First-principles data

- Al2O3/GaN(0001) interface, O vacancy (charge 0; 4.8 Å into the amorphous Al2O3 from the interface at the Ga face (0001) of GaN; nearest its centre are Al at 1.5 Å, Al at 1.6 Å and Al at 1.9 Å) in a stack: PBEsol on HSE06 geometries (remark: atoms' shifts narrowly missed their lab check; one small model of the interface; the glass has partly ordered) initial-state O 1s binding-energy shift caused by the defect (one atom 2.8 Å from the defect's centre, the lower in value of 2 sorts there) -0.22 eV, initial-state O 1s binding-energy shift caused by the defect (one atom 2.8 Å from the defect's centre, the higher in value of 2 sorts there) 0.04 eV, initial-state O 1s binding-energy shift caused by the defect (mean over 2 atoms 2.9 Å from the defect's centre, the lower in value of 2 sorts there) -0.12 eV, initial-state O 1s binding-energy shift caused by the defect (one atom 2.9 Å from the defect's centre, the higher in value of 2 sorts there) 0.07 eV, initial-state Al 2p binding-energy shift caused by the defect (one atom 2.9 Å from the defect's centre) 0.04 eV, initial-state O 1s binding-energy shift caused by the defect (one atom 3.1 Å from the defect's centre) 0.00 eV
- layer of (100)-oriented o-Hf0.5Zr0.5O2 with an amorphous SiO2 underlayer, O vacancy (charge +2; 0.4 Å into the orthorhombic Hf0.5Zr0.5O2 from the interface; nearest its centre are O at 1.6 Å, Hf at 2.2 Å and Zr at 2.3 Å) in a stack: PBEsol on HSE06 geometries (remark: atoms' shifts narrowly missed their lab check; one small model of the interface; the alloy is an ordered stand-in; atoms move off their sites) initial-state O 1s binding-energy shift caused by the defect (one atom 2.9 Å from the defect's centre, the higher in value of 2 sorts there) 0.60 eV, initial-state O 1s binding-energy shift caused by the defect (one atom 3.0 Å from the defect's centre) 0.46 eV, initial-state O 1s binding-energy shift caused by the defect (mean over 2 atoms 3.1 Å from the defect's centre) 0.49 eV, initial-state Si 2p binding-energy shift caused by the defect (one atom 3.2 Å from the defect's centre) 0.58 eV, initial-state Si 2p binding-energy shift caused by the defect (one atom 3.3 Å from the defect's centre) 0.61 eV, initial-state O 1s binding-energy shift caused by the defect (one atom 3.5 Å from the defect's centre) 0.25 eV
- amorphous HfO2 on an amorphous InGaZn4O7 substrate, O vacancy with 2 N in place of 2 O beside it (charge 0; 1.1 Å into the amorphous InGaZn4O7 from the interface; nearest its centre are Zn at 1.2 Å, N at 1.6 Å and N at 1.9 Å) in a stack: PBEsol on HSE06 geometries (remark: atoms' shifts narrowly missed their lab check; one small model of the interface; includes a wider rearrangement of the stack) initial-state O 1s binding-energy shift caused by the defect (one atom 3.5 Å from the defect's centre) -0.03 eV, initial-state Zn 2p binding-energy shift caused by the defect (one atom 3.6 Å from the defect's centre) -0.17 eV, initial-state O 1s binding-energy shift caused by the defect (one atom 3.7 Å from the defect's centre) 0.06 eV, initial-state O 1s binding-energy shift caused by the defect (one atom 3.9 Å from the defect's centre) -0.03 eV, initial-state O 1s binding-energy shift caused by the defect (one atom 4.0 Å from the defect's centre) -0.20 eV, initial-state O 1s binding-energy shift caused by the defect (one atom 4.4 Å from the defect's centre) -0.07 eV
- 4H-SiC slab with SiO2-covered polar surfaces, interstitial C (charge +2; 1.4 Å into the amorphous SiO2 from the interface at the Si face (0001) of 4H-SiC; nearest its centre are C at 0.0 Å, H at 1.1 Å and O at 1.2 Å) in a stack: PBEsol on HSE06 geometries (remark: atoms' shifts narrowly missed their lab check; one small model of the interface; a bond of the stack has broken) initial-state O 1s binding-energy shift caused by the defect (one atom 1.2 Å from the defect's centre) 3.84 eV, initial-state Si 2p binding-energy shift caused by the defect (one atom 1.9 Å from the defect's centre) 0.83 eV, initial-state O 1s binding-energy shift caused by the defect (one atom 2.5 Å from the defect's centre) 1.38 eV, initial-state O 1s binding-energy shift caused by the defect (one atom 2.6 Å from the defect's centre) 1.39 eV, initial-state Si 2p binding-energy shift caused by the defect (one atom 2.7 Å from the defect's centre) 1.20 eV, initial-state O 1s binding-energy shift caused by the defect (one atom 2.7 Å from the defect's centre) 1.44 eV
- SiO2 on (110)-oriented Si, Si dangling bond (backed by three O) (charge 0; spin moment 1 μB; 4.3 Å into the amorphous SiO2 from the interface; nearest its centre are Si at 0.0 Å, O at 1.6 Å and O at 1.6 Å) in a stack: PBEsol on HSE06 geometries (remark: atoms' shifts narrowly missed their lab check; one small model of the interface) initial-state O 1s binding-energy shift caused by the defect (one atom 3.5 Å from the defect's centre) 0.01 eV, initial-state O 1s binding-energy shift caused by the defect (mean over 2 atoms 3.7 Å from the defect's centre) 0.01 eV, initial-state O 1s binding-energy shift caused by the defect (one atom 3.8 Å from the defect's centre) 0.00 eV, initial-state O 1s binding-energy shift caused by the defect (one atom 3.9 Å from the defect's centre) 0.01 eV, initial-state O 1s binding-energy shift caused by the defect (mean over 2 atoms 4.0 Å from the defect's centre) 0.01 eV, initial-state O 1s binding-energy shift caused by the defect (one atom 4.1 Å from the defect's centre) 0.00 eV
- amorphous HfO2 on an amorphous SiO2 substrate, O vacancy (charge 0; 5.5 Å into the amorphous HfO2 from the interface; nearest its centre are Hf at 2.0 Å, Hf at 2.1 Å and Hf at 2.2 Å) in a stack: PBEsol on HSE06 geometries (remark: atoms' shifts narrowly missed their lab check; one small model of the interface) initial-state O 1s binding-energy shift caused by the defect (mean over 2 atoms 3.7 Å from the defect's centre) 0.05 eV, initial-state Hf 4f binding-energy shift caused by the defect (one atom 3.8 Å from the defect's centre) 0.06 eV
- amorphous Al2O3 on an amorphous InGaZnO4 substrate, Sn on Ga's site with added H (charge +2; 0.5 Å into the amorphous InGaZnO4 from the interface; nearest its centre are O at 0.9 Å, H at 1.2 Å and Sn at 1.3 Å) in a stack: PBEsol on HSE06 geometries (remark: atoms' shifts narrowly missed their lab check; one small model of the interface; includes a wider rearrangement of the stack; atoms move off their sites) initial-state O 1s binding-energy shift caused by the defect (one atom 0.9 Å from the defect's centre) 0.34 eV, initial-state O 1s binding-energy shift caused by the defect (one atom 2.2 Å from the defect's centre) 0.12 eV, initial-state O 1s binding-energy shift caused by the defect (one atom 2.6 Å from the defect's centre) 1.21 eV, initial-state O 1s binding-energy shift caused by the defect (one atom 2.7 Å from the defect's centre) -1.14 eV, initial-state Zn 2p binding-energy shift caused by the defect (one atom 2.7 Å from the defect's centre) 0.07 eV, initial-state O 1s binding-energy shift caused by the defect (one atom 2.8 Å from the defect's centre, the lower in value of 2 sorts there) -0.22 eV
- Si4O5N2 on Si(001), Si vacancy (charge -1; spin moment 1 μB; 1.8 Å into the Si from the interface; nearest its centre are O at 1.5 Å, Si at 2.3 Å and Si at 2.3 Å) in a stack: PBEsol on HSE06 geometries (remark: atoms' shifts narrowly missed their lab check; one small model of the interface) initial-state O 1s binding-energy shift caused by the defect (one atom 3.5 Å from the defect's centre) -0.07 eV, initial-state Si 2p binding-energy shift caused by the defect (mean over 2 atoms 3.5 Å from the defect's centre) 0.22 eV, initial-state O 1s binding-energy shift caused by the defect (one atom 3.6 Å from the defect's centre) -0.39 eV, initial-state Si 2p binding-energy shift caused by the defect (one atom 3.8 Å from the defect's centre) -0.33 eV, initial-state Si 2p binding-energy shift caused by the defect (mean over 2 atoms 4.0 Å from the defect's centre, the 3rd highest in value of 3 sorts there) -0.46 eV, initial-state Si 2p binding-energy shift caused by the defect (one atom 4.0 Å from the defect's centre, the 2nd highest in value of 3 sorts there) -0.37 eV
- amorphous Al2O3 on amorphous SiO2, O vacancy (charge +2; 1.2 Å into the amorphous Al2O3 from the interface; nearest its centre are O at 1.7 Å, Al at 1.9 Å and Al at 2.0 Å) in a stack: PBEsol on HSE06 geometries (remark: atoms' shifts narrowly missed their lab check; one small model of the interface; includes a wider rearrangement of the stack) initial-state O 1s binding-energy shift caused by the defect (one atom 2.6 Å from the defect's centre, the 2nd highest in value of 3 sorts there) 1.33 eV, initial-state O 1s binding-energy shift caused by the defect (one atom 2.6 Å from the defect's centre, the highest in value of 3 sorts there) 1.98 eV, initial-state O 1s binding-energy shift caused by the defect (one atom 2.7 Å from the defect's centre) 0.17 eV, initial-state O 1s binding-energy shift caused by the defect (one atom 2.8 Å from the defect's centre) 1.35 eV, initial-state O 1s binding-energy shift caused by the defect (one atom 3.1 Å from the defect's centre) 2.07 eV, initial-state Si 2p binding-energy shift caused by the defect (one atom 3.2 Å from the defect's centre) 2.16 eV
- metal-insulator-metal stack (amorphous HfO2, TiN(001) electrodes, O excess of 5.2 atoms/nm²), O vacancy (2.1 Å into the amorphous HfO2 from the electrode's outer plane; nearest its centre are O at 2.3 Å, Ti at 2.4 Å and O at 2.5 Å) in a stack: PBEsol on r2SCAN geometries (remark: atoms' shifts narrowly missed their lab check; one small model of the interface; the stack has a lower, rebuilt form) initial-state O 1s binding-energy shift caused by the defect (one atom 3.4 Å from the defect's centre) 0.08 eV, initial-state N 1s binding-energy shift caused by the defect (one atom 3.4 Å from the defect's centre) 0.19 eV, initial-state Hf 4f binding-energy shift caused by the defect (one atom 3.4 Å from the defect's centre) 0.15 eV, initial-state Hf 4f binding-energy shift caused by the defect (one atom 3.5 Å from the defect's centre) 0.07 eV
- amorphous ZrO2 on amorphous Al2O3, O vacancy (charge +2; 5.2 Å into the amorphous Al2O3 from the interface; nearest its centre are O at 1.5 Å, Al at 1.9 Å and Al at 2.1 Å) in a stack: PBEsol on HSE06 geometries (remark: atoms' shifts narrowly missed their lab check; one small model of the interface; includes a wider rearrangement of the stack) initial-state O 1s binding-energy shift caused by the defect (one atom 1.5 Å from the defect's centre) 1.48 eV, initial-state Al 2p binding-energy shift caused by the defect (one atom 1.9 Å from the defect's centre) 0.64 eV, initial-state Al 2p binding-energy shift caused by the defect (one atom 2.1 Å from the defect's centre) 0.93 eV, initial-state O 1s binding-energy shift caused by the defect (one atom 2.4 Å from the defect's centre) 1.15 eV, initial-state O 1s binding-energy shift caused by the defect (one atom 2.5 Å from the defect's centre, the lower in value of 2 sorts there) 0.52 eV, initial-state O 1s binding-energy shift caused by the defect (one atom 2.5 Å from the defect's centre, the higher in value of 2 sorts there) 1.38 eV
- metal-insulator-metal stack (amorphous HfO2, TaN(001) electrodes, O excess of 4.8 atoms/nm²), interstitial O (2.2 Å into the amorphous HfO2 from the electrode's outer plane; nearest its centre are O at 0.0 Å, Ta at 2.0 Å and Hf at 2.0 Å) in a stack: PBEsol on r2SCAN geometries (remark: atoms' shifts narrowly missed their lab check; one small model of the interface; the stack has a lower, rebuilt form) initial-state O 1s binding-energy shift caused by the defect (one atom 2.6 Å from the defect's centre) 0.09 eV, initial-state N 1s binding-energy shift caused by the defect (one atom 2.9 Å from the defect's centre) -0.20 eV, initial-state O 1s binding-energy shift caused by the defect (one atom 2.9 Å from the defect's centre) 0.07 eV, initial-state N 1s binding-energy shift caused by the defect (one atom 3.2 Å from the defect's centre) 0.06 eV, initial-state O 1s binding-energy shift caused by the defect (one atom 3.3 Å from the defect's centre) -0.15 eV, initial-state Hf 4f binding-energy shift caused by the defect (one atom 3.4 Å from the defect's centre) -0.24 eV
- layer of (100)-oriented o-Hf0.5Zr0.5O2 with an amorphous Al2O3 underlayer, interstitial H (charge +1; 1.5 Å into the amorphous Al2O3 from the interface; nearest its centre are H at 0.0 Å, O at 1.0 Å and O at 1.8 Å) in a stack: PBEsol on HSE06 geometries (remark: atoms' shifts narrowly missed their lab check; one small model of the interface; the alloy is an ordered stand-in) initial-state O 1s binding-energy shift caused by the defect (one atom 2.7 Å from the defect's centre) 0.27 eV, initial-state Al 2p binding-energy shift caused by the defect (one atom 2.8 Å from the defect's centre) 0.32 eV, initial-state O 1s binding-energy shift caused by the defect (one atom 2.8 Å from the defect's centre) 0.08 eV, initial-state O 1s binding-energy shift caused by the defect (one atom 2.9 Å from the defect's centre) 0.16 eV, initial-state Al 2p binding-energy shift caused by the defect (one atom 3.0 Å from the defect's centre) 0.34 eV, initial-state O 1s binding-energy shift caused by the defect (mean over 2 atoms 3.1 Å from the defect's centre) 0.25 eV
- amorphous HfO2 on amorphous In2O3, O vacancy with added 2 H (charge +4; 2.1 Å into the amorphous In2O3 from the interface; nearest its centre are O at 0.9 Å, In at 1.8 Å and O at 1.9 Å) in a stack: PBEsol on HSE06 geometries (remark: atoms' shifts narrowly missed their lab check; one small model of the interface; the passivant doesn't stay bonded at the defect) initial-state O 1s binding-energy shift caused by the defect (one atom 3.3 Å from the defect's centre) 0.53 eV, initial-state O 1s binding-energy shift caused by the defect (one atom 3.8 Å from the defect's centre) 1.25 eV, initial-state O 1s binding-energy shift caused by the defect (one atom 3.9 Å from the defect's centre) 1.94 eV, initial-state O 1s binding-energy shift caused by the defect (one atom 4.0 Å from the defect's centre) 1.09 eV, initial-state In 3d binding-energy shift caused by the defect (one atom 4.0 Å from the defect's centre) 0.84 eV, initial-state O 1s binding-energy shift caused by the defect (one atom 4.2 Å from the defect's centre) 0.87 eV
- amorphous HfO2 on an amorphous Al2O3 substrate, O vacancy (charge +2; 0.5 Å into the amorphous Al2O3 from the interface; nearest its centre are O at 1.5 Å, Hf at 2.0 Å and Al at 2.0 Å) in a stack: PBEsol on HSE06 geometries (remark: atoms' shifts narrowly missed their lab check; one small model of the interface; includes a wider rearrangement of the stack) initial-state O 1s binding-energy shift caused by the defect (one atom 1.5 Å from the defect's centre) -0.20 eV, initial-state Hf 4f binding-energy shift caused by the defect (one atom 2.0 Å from the defect's centre) -0.06 eV, initial-state Al 2p binding-energy shift caused by the defect (one atom 2.0 Å from the defect's centre) 0.97 eV, initial-state O 1s binding-energy shift caused by the defect (one atom 2.3 Å from the defect's centre) 1.38 eV, initial-state O 1s binding-energy shift caused by the defect (one atom 2.4 Å from the defect's centre) 0.66 eV, initial-state Al 2p binding-energy shift caused by the defect (one atom 2.5 Å from the defect's centre) -0.34 eV
- SiO2/GaN system (polar GaN orientations), N dangling bond (backed by three Ga) (charge 0; spin moment 1 μB; 1.0 Å into the GaN from the interface at the N face (000-1) of GaN; nearest its centre are N at 0.0 Å, Ga at 1.9 Å and Ga at 1.9 Å) in a stack: PBEsol on HSE06 geometries (remark: atoms' shifts narrowly missed their lab check; one small model of the interface) initial-state O 1s binding-energy shift caused by the defect (one atom 3.0 Å from the defect's centre) -0.02 eV, initial-state N 1s binding-energy shift caused by the defect (one atom 3.0 Å from the defect's centre) -0.02 eV, initial-state N 1s binding-energy shift caused by the defect (one atom 3.1 Å from the defect's centre) -0.04 eV, initial-state O 1s binding-energy shift caused by the defect (one atom 3.2 Å from the defect's centre) -0.07 eV, initial-state N 1s binding-energy shift caused by the defect (mean over 3 atoms 3.2 Å from the defect's centre) -0.03 eV, initial-state N 1s binding-energy shift caused by the defect (mean over 2 atoms 3.3 Å from the defect's centre) -0.01 eV